First-principles data

We ran r2SCAN+rVV10 on Rb2CuRhBr6 (No. 12) and found that its V/N is 27 Å³ per atom. We ran r2SCAN+rVV10 on CsCoS2 (Immm) and found that its ρ is 3.86 g/cm³, its signed distance to the hull of all other phases (positive above) is 15 meV per atom and its cohesion energy is 3.84 eV/atom. We ran DFT-r2SCAN on Fe2V4O13 (No. 83) and found that its formation energy is -2.2 eV/atom. We ran DFT-r2SCAN on BaMnO3 (No. 221) and found that its formation energy is -2.5 eV/atom.